DFT results

We ran r²SCAN+rVV10 shifted to the HSE06 gap on Al2Br8Sr [No. 13] and found that its refractive index at 589 nm (at 8° from a) is 1.80, its refractive index at 589 nm (nearly perpendicular to the ab plane) is 1.82 and its refractive index at 589 nm (along b) is 1.82.